Calculated properties

[r²SCAN+rVV10] Si2CN4(100) on a Ni(110) substrate (remark: an idealized interface; this method failed its lab check): inverse interface capacitance 1/Ci (ions frozen) = -3.0 m²/F, clamped-ion equivalent oxide thickness change ΔEOT = -1.0 angstrom
[r²SCAN] largely disordered LuRu on amorphous HfO2 (remark: a learned potential made the glass): work function of the separated electrode = 3.154 eV, W_sep (unrelaxed) = 4.604 J/m²
[r²SCAN+rVV10] LiO(11-20) on a ZnTe(110) substrate: work of separation = 0.52 J/m², minimum interfacial distance = 2.05 angstrom, interface dipole = -1.73 eV
[r²SCAN] largely disordered Ti3Cd deposited on ZrO2, with 7 O/nm² at the interface (remark: a learned potential made the glass): work function of the separated electrode = 3.894 eV
[r²SCAN with hybrid band edges] amorphous Al0.9Tm0.1O1.5 on GaN (remark: a learned potential made the glass; this method failed a lab check: barrier for electrons; 4f levels left out): conduction band offset (Al0.9Tm0.1O1.5 minus GaN) = 2.495 eV
[r²SCAN+rVV10] Pb(001) on Li2CO3(001) (zabuyelite structure) (remark: this method failed a lab check: a work of adhesion's change between two substrates): work of separation = 0.27 J/m², W_adh (upper limit 2 × metal surface energy) = 0.27 J/m², contact angle = 115 °
[r²SCAN+rVV10] BaNb2O6(010) on a K2SO4(010) substrate: work of separation = 0.85 J/m², minimum interfacial distance = 2.44 angstrom, interface dipole = 0.58 eV
[r²SCAN+rVV10 with HSE06 band edges] RbSmO2(0001) grown on BaPdS2(110) (remark: 4f levels left out): valence band offset Ev(RbSmO2) − Ev(BaPdS2) = 0.23 eV, conduction band offset Ec(RbSmO2) − Ec(BaPdS2) = 3.92 eV
[HSE] Bi in place of As at the interface of In0.5Al0.5As on In0.5Ga0.5As(001), 1.44×10¹⁴ per cm²: interfacial segregation energy relative to bulk In0.5Ga0.5As = 0.00 eV, interfacial segregation energy relative to bulk In0.5Al0.5As = -0.16 eV, impurity energy difference (In0.5Al0.5As bulk minus In0.5Ga0.5As bulk) = 0.16 eV, shift of the VBO and CBO (In0.5Al0.5As − In0.5Ga0.5As) = 0.00 eV
[r²SCAN+rVV10 with HSE06 band edges] C2/c SrSiO3(11-1) on Fm-3m NdN(100) (remark: 4f levels left out): valence band offset Ev(SrSiO3) − Ev(NdN) = -4.29 eV, conduction band offset Ec(SrSiO3) − Ec(NdN) = 1.67 eV
[r²SCAN+rVV10 with HSE06 band edges] BeSe(110) grown on CaSc2O4(101): valence band offset Ev(BeSe) − Ev(CaSc2O4) = 2.37 eV, conduction band offset Ec(BeSe) − Ec(CaSc2O4) = 0.51 eV
[r²SCAN] interface between Zr2Si and 6H-SiC(0001): areal energy density of the interface = 1.49 J/m²
[r²SCAN] largely disordered Zn3Zr on amorphous Al2O3 with 4.5 O/nm² between them (remark: a learned potential made the glass; this method failed its lab check): EWF = 4.079 eV
[r²SCAN] crystalline Ta3TiN4 deposited on HfO2, with 7 O/nm² at the interface (remark: a learned potential made the glass): work function of the separated electrode = 6.588 eV
[r²SCAN+rVV10 with HSE06 band edges] TbAs(100)/ZnGa2O4(100) Schottky contact (remark: this method failed a lab check: a barrier's change between two metals on one substrate; 4f levels left out): ΦBn = 0.79 eV, ΦBp = 3.63 eV
[r²SCAN with HSE06 band edges] crystalline V3TaC4 deposited on ZrO2, with 4.5 O/nm² at the interface (remark: a learned potential made the glass; doubtful): ΦBp = 3.986 eV